Calculated properties

At the r2SCAN+U level, FeZrSbO6 [P312] shows an electron effective mass of 4.20 m_e.
At the DFT-r2SCAN level, CaGdNi2P2 [P63/mmc] shows a Ca 3d PDOS at EF (states/eV/Ca atom) of 0.17, a Gd 5d PDOS at EF (states/eV/Gd atom) of 0.36, a Gd 4f PDOS at EF (states/eV/Gd atom) of 0.022, a Ni 3d PDOS at EF (states/eV/Ni atom) of 0.42 and a P 3p PDOS at EF (states/eV/P atom) of 0.23.
At the r2SCAN+rVV10 shifted to the HSE06 gap level, Ca8AsP3Br4 [R-3m] shows a no(589 nm) of 2.58 and an index of refraction for c-polarized light (589 nm) of 2.46.
At the DFT-r2SCAN level, the sodium lithium ruthenium oxide Na3LiRuO5 [P-1] shows a ΔEf of -1.6 eV atom⁻¹.
According to r2SCAN+rVV10, the Hf-Bi compound HfBi4 [P4/mcc] has a Hf 5d PDOS at EF (states/eV/Hf atom) of 1.00, a Bi 6s PDOS at EF (states/eV/Bi atom) of 0.039 and a Bi 6p PDOS at EF (states/eV/Bi atom) of 0.56.
At the DFT-r2SCAN level, the Mg-Ti-Cu compound MgTiCu2 [Fm-3m] shows an ε2^inter(3 eV) of 7.7 and an ε2^inter(5 eV) of 7.0.
At the DFT-r2SCAN level, the La-In-Ga compound La2InGa3 [Fmmm] shows an intraband plasma frequency of 3.54 eV, a Fermi velocity vF (rms) of 5.18 ×10⁵ m/s, a product of electrical resistivity ρ and carrier mean free path λ of 21.1 ×10⁻¹⁶ Ω m², a smallest principal plasma frequency of 3.04 eV, a largest intraband plasma frequency of 3.87 eV and a resistivity × MFP along the best axis of 18.0 ×10⁻¹⁶ Ω m².
At the r2SCAN+rVV10 shifted to the HSE06 gap level, Ba6As3N [R-3] shows a calculated offset of the absorption onset above the band gap of 0.43 eV, an E_onset (direct absorption, α = 10/μm) of 1.95 eV, an optical absorption coefficient for vertical transitions at a wavelength of 589 nm of 8.3 per μm and an ideal solar conversion efficiency of a 0.5 micron thick PV cell without phonon-assisted absorption of 24.0 %.
At the r2SCAN+U shifted to the HSE06 gap level, SrFe2(PO4)2 [P2_1/c] shows a b-axis refractive index at 589 nm of 1.72, a refractive index at 589 nm in a direction 10° from the a axis of 1.74 and a n(589 nm) nearly ⊥ ab of 1.75.
At the r2SCAN+U level, the zinc chromium fluoride Zn2CrF6 [P2_1/c] shows an effective mass of holes at an angle of 26° to [101] of 12 m_e.
At the r2SCAN+rVV10 shifted to the HSE06 gap level, the potassium samarium erbium selenide K3Sm2ErSe6 [C2/m] shows a n(0) of 2.29, an ε∞ of 5.23, an index of refraction at 589 nm of 2.44, a birefringence in the long-wavelength limit of 0.132, a birefringence Δn at 589 nm of 0.183 and an Abbe number (νd) of 11.
At the DFT-r2SCAN level, the Y-Rh-Pt compound YRh2Pt3 [Cmmm] shows a (ρλ)_max (worst transport axis) of 13.6 ×10⁻¹⁶ Ω m².